Simulation summary

- conversion of Al(CH3CH(CH2)CH3)3 and TiF4 into Al(CH3CH(CH2)CH3)3F and TiF3 (all adsorbed) on the aluminum-terminated (110) face of Al3Ti: r2SCAN+rVV10//rev-vdW-DF2 (remark: the same calculation in rev-vdW-DF2 missed its lab check; may include the slab's own magnetism; the saddle is only one stage's, and another may be higher; DFT didn't follow the whole path) reaction barrier referenced to the separately adsorbed reactants 1.48 eV
- reaction Rh(EtCp)* + O* → Rh* + cyclo[C(CH2CH3)(O)CHCHCHCH]* on Rh(211): r2SCAN+rVV10//rev-vdW-DF2 (remark: the same calculation in rev-vdW-DF2 missed its lab check; the saddle is only one stage's, and another may be higher; DFT didn't follow the whole path; the slab's lower magnetic state isn't used) reaction barrier referenced to the separately adsorbed reactants 2.18 eV
- reaction Mo((CH3)3CN)2(N(CH3)2)2* + O* → Mo((CH3)3CN)2(CH3NCH2)(N(CH3)2)* + OH* on Mo(110) precovered with 9.1 O per nm², surface cell area 1.75 nm²: RPBE//rev-vdW-DF2 (remark: the layer rearranges into a higher form than its reference, and a lower one may exist) reaction barrier referenced to the separately adsorbed reactants 1.44 eV
- surface reaction NH2(ads) + O(ads) → NH(ads) + OH(ads) on Si-terminated hexagonal MoSi2(10-11): r2SCAN+rVV10//rev-vdW-DF2 (remark: the same calculation in rev-vdW-DF2 missed its lab check) reaction barrier referenced to the separately adsorbed reactants 1.25 eV
- CH3C(O)CHC(CH2)O + O → CH2C(O)CHC(CH2)O + OH reaction with all species adsorbed on Ru(0001): r2SCAN+rVV10//rev-vdW-DF2 (remark: the same calculation in rev-vdW-DF2 missed its lab check; the barrier may be too low, as DFT didn't follow the whole path) reaction barrier referenced to the separately adsorbed reactants 1.38 eV
- conversion of adsorbed Al(C2H5)3 and adsorbed TaF5 into adsorbed Al(C2H5)3F and adsorbed TaF4 on Al-terminated Al3Ta(110): rev-vdW-DF2 (remark: this method missed its lab check; only an estimate, as no saddle converged; further bonds break past the saddle) reaction barrier referenced to the separately adsorbed reactants 0.14 eV
- the reaction Ir(EtCp)(cod)* + H* → Ir(cod)* + EtCpH* on Ir(111), EtCpH: 1-ethylcyclopentadiene, cod: 1,5-cyclooctadiene: RPBE//rev-vdW-DF2 (remark: the path may rise further; only an estimate, as no saddle converged) reaction barrier referenced to the separately adsorbed reactants 1.61 eV
- reaction MoH(NH2)Cp2* + H* → Mo(NH2)Cp2* + H2* on Mo/N-terminated β-Mo2N(001): RPBE//rev-vdW-DF2 (remark: further bonds break past the saddle) reaction barrier referenced to the separately adsorbed reactants 1.22 eV